Zn4GeSb3 (Pm-3m, #221) | r2SCAN meta-GGA | volume: 21.3 Å^3/atom
Cs2TiF2I4 (C2/m, #12) | DFT (PBEsol) | volume: 37.4 Å^3/atom